First-principles data

* T2-Al2C2Mg: DFT-r2SCAN net moment 0.00 μB per atom